Computed values

PBEsol run on wurtzite CdSe, V_Cd (q = 0), 36-atom cell (remark: doubtful) finished: total spin moment per cell = 0.489 μ_B, maximum local spin moment = 0.055 μ_B
PBEsol run on Ni2Al5 (space group P63/mmc), Ag substituting for Ni (9-fold site), 1 in 8 finished: electronic DOS in a window of about ±0.4 eV centered on the Fermi energy = 0.337 states/eV per atom
HSE06@PBE run on BiSbSeTe₂ (space group C2/m), two-dimensional (2D) nanosheet, 2 layers finished: EA = 4.3 eV
PBEsol run on BaTe₂O₆ (space group P2₁/m), K_Ba, 1 in 4 (remark: doubtful: it relaxed to a cell whose proportions differ from the given one's by over 8%) finished: total spin moment per cell = 0.951 μ_B, maximum local spin moment = 0.052 μ_B
PBEsol run on AlN (space group Fm-3m), Si substituting for Al, 1 in 27 finished: substitution energy = 4.1 eV
SCC-DFTB (tight binding) run on Si (space group C2/m), neutral Si vacancy (site 3 of 4), 48-atom cell finished: total spin moment per cell = 0.000 μ_B, maximum local spin moment = 0.000 μ_B
PET-OMat-S (machine-learned potential) run on MnFe₂CoNi₂ (space group P2/m) (remark: without LO-TO splitting) finished: highest optical phonon frequency at Γ = 282 cm-1
r2SCAN run on TiGeSi (space group F222), As_Si, 1 in 12 finished: electronic DOS in a window of about ±0.4 eV centered on the Fermi energy = 0.328 states/eV per atom
PBE run on In4AlGa3O12 (space group R3) (remark: doubtful) finished: mh* (harmonic average over directions) = 2.474 m₀
optB88-vdW run on WMo₂S₂Se₄ (space group Cm), two-dimensional (2D) nanosheet, 1 layer finished: electron band mass = 0.60 m₀
PBEsol run on Ta₆SnPb (space group Pm3̄), Ta_Sn (q = 0), 32-atom cell, from the pure elements finished: energy of formation = -0.3 eV
LAK run on Sn2GeSiO8 (space group C2) (remark: doubtful: it includes the strain energy of another functional's geometry) finished: energy relative to the composition-weighted average of Ge₃SiO₈ and Sn₃SiO₈ in their C2 forms = -2.640 meV/atom
r2SCAN+rVV10 run on WMoO₆ (space group Pmn2₁) finished: cell length a = 3.720 Å, lattice parameter b = 13.75 Å, cell length c = 3.833 Å, ρ = 6.364 g/cc, mean nearest-neighbour distance = 1.776 Å, mean spacing of neighbouring layers = 6.877 Å
PET-OMat-S (machine-learned potential) run on Ba₂ScCAs (space group P6̄m2) finished: stiffness matrix element C11 = 40.65 GPa, stiffness matrix element C12 = 42.05 GPa, stiffness matrix element C13 = 22.64 GPa, stiffness matrix element C33 = 77.89 GPa, stiffness matrix element C44 = 4.57 GPa
PW91 run on double perovskite Cs₂AgInF₆ (space group Fm3̄m), O_F, 16.7% O finished: total spin moment per cell = 0.982 μ_B, maximum local spin moment = 0.366 μ_B
r2SCAN+rVV10 run on CuPt (space group P4/mmm) (remark: doubtful) finished: electronic DOS in a window of about ±0.4 eV centered on the Fermi energy = 0.710 states/eV per atom